{"formula": "CoPtNi", "sg": "P4/nmm", "xc": "DFT (PBEsol)", "remark": "doubtful", "magnetization M [μ_B/atom]": 0.89}
{"formula": "CsMn₂P₂", "sg": "I4/mmm", "xc": "revPBE", "magnetization M [μ_B/atom]": 0.74}
{"formula": "NiFe", "sg": "Pmmn", "case": "(100) surface, 5.0 Å film", "xc": "r2SCAN meta-GGA", "magnetization M [μ_B/atom]": 1.86}
{"formula": "Sr₂MnSnO₆", "sg": "P3̄m1", "xc": "AM05+U", "magnetization M [μ_B/atom]": 0.30}
{"formula": "Fe₂AlB₂ MAB phase(100)", "case": "4.3 Å thick film", "xc": "DFT-LDA", "magnetization M [μ_B/atom]": 0.43}
{"formula": "Cu₂In₂HfSnO₈", "sg": "Imm2", "xc": "rSCAN", "magnetization M [μ_B/atom]": 0.02}
{"formula": "CaCo₂As₂(101)", "sg": "I4/mmm", "case": "11.2 Å thick film", "xc": "DFT-LDA", "magnetization M [μ_B/atom]": 0.03}
{"formula": "Cu", "case": "(111) film, about 10 Å thick, with Ni for the outermost Cu", "xc": "DFT (PBEsol)", "magnetization M [μ_B/atom]": 0.15}
{"formula": "CoPt₃Ni₂(110)", "sg": "P4/mmm", "case": "3.8 Å thick film", "xc": "DFT (PBEsol)", "magnetization M [μ_B/atom]": 0.82}
{"formula": "Fe5CoNi4", "sg": "P2/m", "case": "(110) surface, 4.3 Å film", "xc": "DFT (PBEsol)", "magnetization M [μ_B/atom]": 1.83}
{"formula": "Na4IrO4", "sg": "I4/m", "case": "(001) surface, 9.5 Å film", "xc": "r2SCAN meta-GGA", "remark": "doubtful", "magnetization M [μ_B/atom]": 0.33}
{"formula": "beta-FeB", "sg": "Pnma", "case": "(001) surface, 9.9 Å film", "xc": "PW91", "magnetization M [μ_B/atom]": 0.83}
{"formula": "Ag₂CeYSe₄(100)", "sg": "C2/m", "case": "18.5 Å thick film", "xc": "DFT (PBEsol)", "magnetization M [μ_B/atom]": 0.12}
{"formula": "Nb₃Co₈", "sg": "C2/m", "xc": "DFT-LDA", "magnetization M [μ_B/atom]": 0.44}
{"formula": "Ti₂NbVO₈", "sg": "C222", "xc": "DFT (PBE)", "magnetization M [μ_B/atom]": 0.16}
{"formula": "Cu2Sb-type MnAlGe", "sg": "P4/nmm", "case": "(100) surface, 5.8 Å film", "xc": "DFT (PBEsol)", "magnetization M [μ_B/atom]": 0.77}
{"formula": "TiCrSb₂(101̄0)", "sg": "P3̄m1", "case": "14.0 Å thick film", "xc": "DFT-LDA", "magnetization M [μ_B/atom]": 0.60}
{"formula": "EuGaAl₂As", "sg": "P3m1", "xc": "DFT (PBEsol)", "magnetization M [μ_B/atom]": 1.38}
{"formula": "CaMnSi", "sg": "P4/nmm", "case": "(100) surface, 5.9 Å film", "xc": "DFT (PBE)", "magnetization M [μ_B/atom]": 0.71}
{"formula": "orthorhombic chromium monoboride(001)", "case": "8.7 Å thick film", "xc": "rev-vdW-DF2", "magnetization M [μ_B/atom]": 0.18}
{"formula": "Na₂MnCl₄(010)", "sg": "Pbam", "case": "6.0 Å thick film", "xc": "revPBE", "magnetization M [μ_B/atom]": 0.71}
{"formula": "L10 PdNi", "sg": "P4/mmm", "case": "(110) surface, 7.5 Å film", "xc": "RPBE", "magnetization M [μ_B/atom]": 0.58}
{"formula": "rutile VO2", "sg": "P42/mnm", "case": "(001) surface, 7.0 Å film", "xc": "DFT (PBE)", "magnetization M [μ_B/atom]": 0.20}
{"formula": "Ni", "case": "(111) film, about 10 Å thick, with Au for the outermost Ni", "xc": "DFT (PBE)", "magnetization M [μ_B/atom]": 0.36}
{"formula": "FeCo2Si", "sg": "Fm-3m", "case": "(110) surface, 7.8 Å film", "xc": "DFT (PBEsol)", "magnetization M [μ_B/atom]": 1.24}
{"formula": "CeAgSb₂(100)", "sg": "P4/nmm", "case": "8.7 Å thick film", "xc": "DFT (PBEsol)", "magnetization M [μ_B/atom]": 0.14}
{"formula": "Fe₂Ni₃(100)", "sg": "C2/m", "case": "3.6 Å thick film", "xc": "DFT (PBEsol)", "magnetization M [μ_B/atom]": 1.60}
{"formula": "Fe₂CoPt(010)", "sg": "Immm", "case": "4.3 Å thick film", "xc": "r2SCAN meta-GGA", "magnetization M [μ_B/atom]": 2.16}
{"formula": "YErNi₂Sb₂", "sg": "P4̄m2", "xc": "DFT (PBEsol)", "magnetization M [μ_B/atom]": 0.47}
{"formula": "Co3Cu3Sn2", "sg": "Pmm2", "xc": "rSCAN", "magnetization M [μ_B/atom]": 0.52}
{"formula": "LiCrPBr", "sg": "P3m1", "xc": "r2SCAN meta-GGA", "magnetization M [μ_B/atom]": 0.75}
{"formula": "Ti3Cr2N5", "sg": "C2/m", "case": "(100) surface, 8.4 Å film", "xc": "DFT (PBEsol)", "magnetization M [μ_B/atom]": 0.39}